First-principles data

* monoclinic zirconium oxide (space group P2$_1$/c, #14), Zn-on-Zr substitution, charge -1, spin 1/2, about C1 symmetry, nucleus: Zr with 7 O at 2.08 to 2.20 Å, 2.08 Å from the atom with the most spin: DD-PBE0 on HSE06 geometries (remark: this charge is never the stable one) C$_Q$(⁹¹Zr) -36.5 MHz, spin-up minus spin-down electron count in the atom's Voronoi cell -0.018 electrons
* HfZrO4 (space group Pc), Al on Hf's site next to Si on Hf's site, polar orthorhombic phase, Hf and Zr in alternate (001) planes, charge 0, spin 1/2, about C1 symmetry, nucleus: Zr with 7 O at 2.05 to 2.32 Å, 3.44 Å from the atom with the most spin: r2SCAN on HSE06 geometries (remark: a lower, rearranged state exists) C$_Q$(⁹¹Zr) -21.9 MHz, spin-up minus spin-down electron count in the atom's Voronoi cell -0.001 electrons